Simulation summary

Q: What does optB88-vdW//r2SCAN+rVV10 give for MoCl5 adsorbed on a full inhibitor layer of butyltrihydroxysilane (bound by Si(nBu)(OH)3 → SiC4H11O3* + ½ H2; 5.6 per nm²), less one molecule per cell, on bare TiN(100) (1.78 nm² cell) (remark: not checked against measurements; the adsorbed precursor is ionized, so this holds only at about one per cell)?
A: The molecular adsorption energy (negative if bound) is -1.52 eV.

Task: estimate the rev-vdW-DF2//r2SCAN+rVV10 result for Mo(CO)6 adsorbed on amorphous SiO2 with Si-bound CH3 groups at an areal density of 4.1 nm⁻² (1.45 nm² of surface per supercell) (remark: not checked against measurements; one patch of a glass that a learned potential made; the slab may have a lower form).
Answer: molecular adsorption energy (negative if bound) -0.46 eV

Task: estimate the rev-vdW-DF2//r2SCAN+rVV10 result for bis(ethylbenzene)molybdenum adsorbed on a full inhibitor layer of acetylacetone (enol) (bound by Hacac + NH2* → C5H7O2* + NH3; 3.4 per nm²), less one molecule per cell, on amorphous Si3N4 with 4.3×10¹⁴ cm⁻² NH2 and 4.3×10¹⁴ cm⁻² NH (1.16 nm² of surface per supercell) (remark: not checked against measurements; crowded by its periodic images; one patch of a glass that a learned potential made; the slab has a lower form).
Answer: molecular adsorption energy (negative if bound) -0.86 eV

Q: What does r2SCAN+rVV10 give for tetrakis(dimethylamido)hafnium adsorbed on a full inhibitor layer of butanoic acid (bound by nPrCOOH → C4H7O2* + ½ H2; 6.3 per nm²), less one molecule per cell, on bare Ru(0001) (1.57 nm² cell) (remark: not checked against measurements)?
A: The molecular adsorption energy (negative if bound) is -0.61 eV.